Compound & Case & Method & Remark & net energy of relocating that O atom into the electrode [eV] \\
\hline
a shorted capacitor of polar (Pca21) Hf0.5Zr0.5O2 (001) between O-ended RuO2(100) electrodes & 8 cation planes thick, ordered alloy, rutile RuO2 strained to fit the film, abrupt single-domain model, polarization counted from cubic fluorite, polarized from bottom to top, with one O moved from the film's outermost layer into the electrode at the top interface, one per 79 Å², neutral cell & RPBE on r²SCAN+rVV10 geometries & not checked against measurements; an energy is sensitive to spin; the moved atom left the layer that it was put in; the defect is spread over several sites; an unfinished lab check has two electrodes in the wrong order; the film became distorted at an interface & 3.71 \\
shorted FeCAP made of (001)-oriented Pca21 Hf₀.₅Zr₀.₅O₂ and W(110) electrodes & 8 cation planes thick, ordered alloy, bcc W strained to fit the film, abrupt single-domain model, polarization counted from cubic fluorite, polarized from bottom to top, with one O moved from the film's outermost layer into the electrode at the top interface, one per 79 Å², neutral cell & RPBE on r²SCAN+rVV10 geometries & not checked against measurements; an unfinished lab check has two electrodes in the wrong order & 3.34 \\
a shorted capacitor of polar (Pca21) Hf0.5Zr0.5O2 (001) between Ir(110) electrodes & 8 cation planes thick, ordered alloy, fcc Ir strained to fit the film, abrupt single-domain model, polarization counted from cubic fluorite, polarized from bottom to top, with one O moved from the film's outermost layer into the electrode at the bottom interface, one per 79 Å², neutral cell & PBEsol on r²SCAN+rVV10 geometries & not checked against measurements; an unfinished lab check has two electrodes in the wrong order & 4.66 \\
a shorted capacitor of polar (Pca21) Hf0.5Zr0.5O2 (001) between Si-ended MoSi2(001) electrodes & 8 cation planes thick, ordered alloy, tetragonal MoSi2 strained to fit the film, abrupt single-domain model, polarization counted from cubic fluorite, polarized from bottom to top, with one O moved from the film's outermost layer into the electrode at the top interface, one per 53 Å², neutral cell & LDA on r²SCAN+rVV10 geometries & not checked against measurements; an unfinished lab check has two electrodes in the wrong order & 3.69 \\
shorted FeCAP made of (001)-oriented Pca21 Hf₀.₅Zr₀.₅O₂ and Pt(111) electrodes & 8 cation planes thick, ordered alloy, fcc Pt strained to fit the film, abrupt single-domain model, polarization counted from cubic fluorite, polarized from bottom to top, with one O moved from the film's outermost layer into the electrode at the bottom interface, one per 53 Å², neutral cell & PBEsol on r²SCAN+rVV10 geometries & not checked against measurements; the electrode is strained by up to 5.7%; an electrode reconstructed; an unfinished lab check has two electrodes in the wrong order & 3.17 \\